Within PET-OMat-S (machine-learned potential), Ta2NbMo3C3 (space group P3m1) is found to have a volume of 13.3 Å³ per atom.